DFT results

- ZrIr2Co (P4/mmm), -3.6% biaxial strain in the (100) plane, other dimensions held: HSE06 computed band gap 0.0 eV
- C2H8ClN5O (P-1), [001] axis strained uniaxially by -3%: SCAN0 computed band gap 6.8 eV
- ZnSeO4 (I41/a), [100] axis strained uniaxially by +1.5%: r2SCAN+D3(BJ) computed band gap 2.7 eV
- MnFe8Pt2Pd (Amm2), under +4.5% shear between [001] and [010]: HSE06 (remark: not the ground state) computed band gap 0.0 eV